When the (10-12) surface plane of Zr2SnN in P63/mmc is calculated with DFT (PBEsol), the surface formation energy is 1.66 J/m2.
We ran r2SCAN+U on the (110) surface of Ni2Te3O8 in C2/c and found that its ionization potential is 6.34 eV.
We ran DFT (r2SCAN) on LuNiO3 in Pnma and found that its noncollinear stabilization energy relative to the most stable collinear configuration is 0.0 meV per magnetic atom, its energy gain of noncollinear order at fixed geometry is 0.0 meV per magnetic atom, its E(lowest coplanar or collinear) − E(noncoplanar) is 0.0 meV per magnetic atom, its stabilisation energy of the lowest-energy order found (collinear or non-collinear) with respect to the candidate's own magnetic order is 0.0 meV per magnetic atom, its net magnetisation per magnetic atom with non-collinear spins allowed is 1.00 μB and its net magnetization μ₀M with unconstrained spin directions is 0.23 T.
When InSbS3 in P21/m is calculated with r2SCAN+rVV10, the maximum directional lattice thermal conductivity at room temperature from the Boltzmann transport equation with r2SCAN is 1.67 W/(m K).
We ran DFT (r2SCAN) on YWN2 in P-1 and found that its bulk modulus K is 257 GPa.
We ran hybrid DFT (HSE06) on CuV(PO4)2 in P21/m and found that its HSE06 maximum zone-center phonon frequency without the non-analytical term correction is 1258 1/cm, its band strength A of the most intense infrared absorption with the HSE06 hybrid functional is 2440 km/mol per formula unit, its ΣI_IR/V (all modes, HSE06) is 93.50 km/mol per Å³, its relative contribution of the most intense peak to the total infrared intensity at the HSE06 level is 19 % and its frequency ω of the mode with the highest IR intensity at the HSE06 level is 852 1/cm.
When rhombohedral GeSe in R3m (gap: own, wavelength: 248, period: 100, width: 30, height: 150) is calculated with Meep, on r2SCAN+D4, the wire-grid extinction ratio (ER) at λ = 248 nm is 25.4 dB and the transmittance of the wire-grid polariser at a wavelength of 248 nm is 51 %.
When K2NdP5O15 in Cc is calculated with DD-r2SCANH (remark: 4f levels left out), the theoretical bandgap energy is 9.71 eV.
We ran r2SCAN+rVV10 on AgMg2GaTe4 in Pmn21 and found that its formation energy per atom is -0.65 eV per atom.
We ran DFT (r2SCAN) on the (1 1 2) surface plane of Sr3Ta2O8 in I41/a and found that its surface formation energy is 0.89 J/m2.
When Y2Mo2C3 in C2/m is calculated with DFT (r2SCAN), the shear modulus is 106 GPa and the Young's modulus E is 262 GPa.
When Mg3ZnS4 in Pmn21 is calculated with hybrid DFT (HSE06), the theoretical bandgap energy is 4.29 eV.